DFT results

Calculations on the (100) surface of ZrMo4 [I4/m] (7.2 Å film) with HSEsol (remark: doubtful: it includes the strain energy of another functional's geometry) yield a surface energy σ of 2.90 J/m2.
With r²SCAN, we obtain for the (11-20) surface of KScS2 [R-3m] (9.5 Å film) a surface energy σ of 0.67 J/m2.
Calculations on the (110) surface of V4W3Cr [P4/mmm] (6.4 Å film) with HISS (remark: doubtful: it includes the strain energy of another functional's geometry) yield a surface energy σ of 3.54 J/m2.
With GAM, we obtain for a (10-10)-oriented surface of Al4MgY [No. 164] (9.5 Å film) (remark: doubtful: it includes the strain energy of another functional's geometry) a surface energy σ of 1.49 J/m2.
With rMS-RPBEl, we obtain for a (11-20)-oriented surface of AlBInP3 [No. 156] (5.6 Å film) (remark: doubtful: it includes the strain energy of another functional's geometry) a surface energy σ of 0.27 J/m2.
Calculations on the (110) surface of ZrPd4Zn5 [P4/mmm] (6.5 Å film) with HSE (remark: doubtful: it includes the strain energy of another functional's geometry) yield a surface energy σ of 1.30 J/m2.
Calculations on a (311)-oriented surface of fcc iridium (6.9 Å film) with r2SCAN+SOC (remark: doubtful: it includes the strain energy of another functional's geometry) yield a surface energy σ of 3.06 J/m2.
Calculations on a (110)-oriented surface of IrTa [No. 123] (10.1 Å film) with optB86b-vdW (remark: doubtful: it includes the strain energy of another functional's geometry) yield a surface energy σ of 3.31 J/m2.